First-principles data

formula  symmetry  case  method  result
AsNbTe  Immm, orthorhombic  -  DFT (r2SCAN)  average volume per atom 21.4 Å3/atom
Ba4Bi2O  I4mm, tetragonal  start: r²SCAN  G₀W₀@r2SCAN  lowest direct QP gap from one-shot GW starting from r2SCAN 1.40 eV; offset of the smallest direct gap above the band gap in G0W0 starting from r2SCAN 0.00 eV
Cu2CdGeSe2S2  C2  -  the study of doping limits (r2SCAN, against HSE06's band edges)  n-type pinning energy below the CBM 0.412 eV; p-type Fermi-level pinning energy above the valence-band maximum 0.07 eV
Ta3W13  Pm-3m, cubic  (2 1 1) slab  DFT (r2SCAN)  E_surf 3.71 J/m^2